Calculated properties

At the DD-RSH-CAM level, germanium incorporated on the titanium sublattice in rutile titanium(IV) oxide (space group P42/mnm, #136) (remark: a charge may not be stable) shows a FWHM at room temperature of the luminescence from electron capture by a centre of charge +1 of 0.79 eV.

At the DD-RSH-CAM level, boron incorporated on the arsenic sublattice in ordered In0.75Al0.25As (space group P-43m, #215) (an ordered alloy) shows a FWHM at room temperature of the luminescence from electron capture by a centre of charge -1 of 0.27 eV.